{"compound": "trigonal NiCo2Sn2", "space_group": "P3m1", "method": "GGA-PBEsol", "remark": "without LO-TO splitting", "top optical phonon [cm-1]": 306}
{"compound": "PbGe2Si2", "space_group": "Imm2", "method": "HSE06 hybrid DFT", "energy of formation [eV/atom]": 0.22}
{"compound": "AgSc2AsSe2", "space_group": "I-4m2", "system": "+3% uniaxial strain along [100], other dimensions held", "method": "MACE-MPA-0 (machine-learned potential)", "energy relative to the unstrained cell [meV/atom]": 5.134, "uniaxial stress, positive in tension [GPa]": 1.891}
{"compound": "tetragonal Mg2NbPd3", "space_group": "P4/mmm", "system": "+1% (100) biaxial strain", "method": "vdW-DF", "density of states within about 0.2 eV of the Fermi level [states/eV per atom]": 0.447, "energy relative to the unstrained cell [meV/atom]": 2.153, "mean in-plane stress, positive in tension [GPa]": 1.935}
{"compound": "monoclinic ordered In0.5Ga1.5O3", "space_group": "Cm", "method": "HSE06 hybrid DFT", "density [g/cm³]": 6.107, "mean distance to the nearest neighbour [Å]": 1.882, "lattice constant a [Å]": 12.61, "lattice constant b [Å]": 3.132, "lattice constant c [Å]": 5.934, "β of the conventional cell [°]": 103.0}
{"compound": "orthorhombic PbSi3CGe3", "space_group": "Pmm2", "method": "GFN1-xTB (tight binding)", "volume [Å³/atom]": 21.4}
{"compound": "AlB2-type ZrB2", "system": "-1.6% strain applied along the [1-100] axis", "method": "r2SCAN meta-GGA", "remark": "without LO-TO splitting", "top optical phonon [cm-1]": 821}
{"compound": "tetragonal PbSe2", "space_group": "I4/mcm", "system": "under uniaxial strain of +1.5% in the [100] direction, other dimensions fixed", "method": "GGA-PBEsol", "lowest optical phonon at the zone centre (negative if imaginary) [cm⁻¹]": -47.26}
{"compound": "cubic LaNbO4", "space_group": "F-43m", "method": "HSE06 hybrid DFT", "energy of formation [eV/atom]": -3.13}
{"compound": "monoclinic Cs2I2S5O", "space_group": "Cm", "method": "GGA-PBEsol", "bulk modulus [GPa]": 14}
{"compound": "triclinic ordered Zn0.5Cd0.5Al0.5Ga1.5O4", "space_group": "P-1", "method": "GGA-PBEsol", "mean electron mass [m_e]": 0.23}
{"compound": "Pb2Si3C4Ge", "space_group": "I-4m2", "system": "on the lattice of Sn2Si3C4Ge", "method": "HSE06 hybrid DFT", "remark": "without LO-TO splitting", "top optical phonon [cm-1]": 734}
{"compound": "rhombohedral Sc2SbTe", "space_group": "R-3m", "method": "SCAN+rVV10", "volume [Å³/atom]": 25.2}
{"compound": "tetragonal SrAg2Se2", "space_group": "I4/mmm", "method": "PET-OMat-S (machine-learned potential)", "remark": "without LO-TO splitting", "top optical phonon [cm-1]": 159}
{"compound": "hexagonal Zn4InGaO7", "space_group": "P63/mmc", "method": "r2SCAN+D3(BJ)", "theoretical band gap [eV]": 1.54, "experiment": "Zn4InGaO7 (amorphous): optical gap 2.85 eV (298 K, nominal target composition, film Zn content differs, Tauc plot)"}
{"compound": "monoclinic Na2YInO4", "space_group": "P2/m", "method": "optB86b-vdW", "mean electron mass [m_e]": 0.32}
{"compound": "tetragonal PtAgCu2", "space_group": "I4/mmm", "method": "EAM (force field)", "remark": "without LO-TO splitting", "top optical phonon [cm-1]": 238}
{"compound": "rhombohedral In2GaB6", "space_group": "R-3m", "method": "HSE06 hybrid DFT", "remark": "without LO-TO splitting", "top optical phonon [cm-1]": 863}
{"compound": "trigonal PbSi4C4Sn", "space_group": "P3m1", "method": "PET-OMat-S (machine-learned potential)", "elastic constant C11 [GPa]": 242.7, "elastic constant C12 [GPa]": 69.14, "elastic constant C13 [GPa]": 10.14, "elastic constant C33 [GPa]": 71.29, "elastic constant C44 [GPa]": -5.72}
{"compound": "orthorhombic K5H4F", "space_group": "Immm", "method": "DFT-LDA", "theoretical smallest direct gap [eV]": 3.357}
{"compound": "monoclinic Na5BiF8", "space_group": "C2/m", "system": "lattice fixed to that of Ag5BiF8", "method": "r2SCAN meta-GGA", "mean distance to the nearest neighbour [Å]": 2.267, "mean distance from the Na site to its 6 nearest neighbours [Å]": 2.452}
{"compound": "BeHgZn2S4", "space_group": "R3m", "method": "MACE-MPA-0 (machine-learned potential)", "remark": "without LO-TO splitting", "top optical phonon [cm-1]": 541}
{"compound": "Lu3O4Br", "space_group": "P4/mmm", "method": "r2SCAN meta-GGA", "volume [Å³/atom]": 16.2}
{"compound": "BaAg2Si2", "space_group": "I4/mmm", "system": "-1% biaxial strain in the (110) plane", "method": "r2SCAN meta-GGA", "volume [Å³/atom]": 21.5}